DFT results

## TaVW<sub>4</sub> (No. 123), Ta<sub>V</sub><sup>×</sup> defect, 24-atom cell, from the pure elements
r2SCAN results
formation energy E<sub>f</sub>: 0.1 eV

## Ni<sub>5</sub>Au<sub>4</sub> (No. 139)
MACE-MPA-0 (machine-learned potential) results
Hill shear modulus: 51.08 GPa
E<sub>VRH</sub>: 137.8 GPa
elastic modulus C<sub>11</sub>: 227.0 GPa
elastic modulus C<sub>12</sub>: 95.47 GPa
elastic modulus C<sub>13</sub>: 129.6 GPa
elastic modulus C<sub>33</sub>: 201.0 GPa

## HfPd<sub>2</sub>In (110) (No. 123), 9.5 Å film
PBEsol results
γ<sub>surf</sub>: 1.2 J/m2

## ordered In<sub>0.625</sub>Ga<sub>0.375</sub>Se<sub>0.875</sub>S<sub>0.125</sub> (No. 1), Cd<sub>Ga</sub> defect (site 2 of 3), 1 in 6
r²SCAN+D3(BJ) results
cell length a: 3.937 Å
cell length b: 6.808 Å
c-axis length: 16.77 Å
average distance from the impurity site to the 4 nearest atoms: 2.651 Å
ΔV/V (per-atom volumes): 0.245 %

## CsKSiH<sub>6</sub> (No. 216), K<sub>i</sub><sup>×</sup> defect, 72-atom cell
r2SCAN results
remark: doubtful: the moment doesn't fit the electron count, so bands are partly filled on this k-mesh
net spin magnetic moment per cell: 0.750 μ_B
maximum site-projected spin moment: 0.008 μ_B

## TaCr2 (Fd-3m), Mo substituting for Cr, 1 in 16
LDA results
remark: doubtful: it includes the strain energy of another functional's geometry
substitutional energy: 0.4 eV

## GaAl<sub>5</sub>As<sub>6</sub> (No. 115)
PBEsol results
median energy of optical excitations: 4.226 eV

## Zr<sub>2</sub>W<sub>2</sub>C<sub>3</sub> (11-20) (No. 166), 4.7 Å film
HSE06 results
remark: doubtful: it includes the strain energy of another functional's geometry
γ<sub>surf</sub>: 3.3 J/m2